DFT results

Calculations on Co2Cu2Al [Imm2] with EAM (force field) (remark: doubtful: it relaxed to a cell whose proportions differ from the given one's by over 8%) yield a shear modulus (Hill average) of 34.70 GPa, a Young's modulus (Hill average) of 92.54 GPa, a Poisson's ratio (Hill average) of 0.334, a longitudinal speed of sound in a polycrystal of 4.383 km/s, a transverse speed of sound in a polycrystal of 2.190 km/s and an elastic Debye temperature of 315.3 K. Calculations on PbSnSeTe [R3m] with GGA-PBE (remark: doubtful: this method may have relaxed the cell to another structure than the given one) yield a lattice constant c of 22.47 Å. With GGA-PBEsol, we obtain for LiMg2Pt [Fm-3m] a density of states within about 0.4 eV of the Fermi level of 0.342 states/eV per atom. With GGA-PBEsol, we obtain for N replacing O in layered lithium niobite (1 in 16) a substitution energy of 3.0 eV.